Calculated properties

Na9Sb2P (C2/m), Te substituting for Sb, 1 in 4 by TPSS (remark: doubtful) -> net spin moment of the cell 0.002 μB, largest spin moment on one atom 0.000 μB
Mg2AlNbO6 (R3), Ge substituting for Al, 1 in 4 by GGA-PBE -> net spin moment of the cell 1 μB, largest spin moment on one atom 0.263 μB
Ti5SiN8 (I-4, #82), neutral Li interstitial (Li_i), periodic cell with 28 atoms by r²SCAN (remark: doubtful) -> net spin moment of the cell 0.185 μB, largest spin moment on one atom 0.025 μB
ordered Mg0.5Zn0.5O (P-4m2, #115), neutral vacant Mg site (Va_Mg), periodic cell with 64 atoms by GGA-PBE -> net spin moment of the cell 2 μB, largest spin moment on one atom 0.276 μB
MgCd3Zn2S6 (P3m1, #156), neutral vacant Zn site (Va_Zn) (site 2 of 2), periodic cell with 36 atoms by GGA-PBE (remark: doubtful: the moment doesn't fit the electron count, so bands are partly filled on this k-mesh) -> net spin moment of the cell 1.556 μB, largest spin moment on one atom 0.229 μB
brizziite (NaSbO3), neutral vacant Na site (Va_Na), periodic cell with 40 atoms by GGA-PBEsol -> net spin moment of the cell 0.999 μB, largest spin moment on one atom 0.085 μB
GeSi5N8 (I-4), O substituting for N (next to 1 Ge and 2 Si), 1 in 16 by GGA-PBEsol -> net spin moment of the cell 0.999 μB, largest spin moment on one atom 0.331 μB
marcasite-type FeSe2, neutral interstitial Se (Se_i), periodic cell with 24 atoms by WC (remark: doubtful) -> net spin moment of the cell 1.989 μB
ordered AlP0.75As0.25 (Amm2, #38), neutral vacant Al site (Va_Al) (next to 4 P), -1.2% biaxial strain in the (001) plane, 32-atom supercell by DFT-LDA (remark: doubtful) -> net spin moment of the cell 0.415 μB, largest spin moment on one atom 0.046 μB
SiO2 (P1, #1), neutral F interstitial (F_i), periodic cell with 24 atoms by GGA-PBE -> net spin moment of the cell 1 μB, largest spin moment on one atom 0.660 μB
Mo4SSe7 (P3m1), P substituting for Se (site 3 of 7), 1 in 21 by DFT-LDA (remark: doubtful) -> net spin moment of the cell 0.054 μB, largest spin moment on one atom 0.019 μB
LaYNb2O8 (C2), neutral La-on-Nb antisite (site 2 of 2), 24-atom cell by GGA-PBE -> net spin moment of the cell 2 μB, largest spin moment on one atom 0.313 μB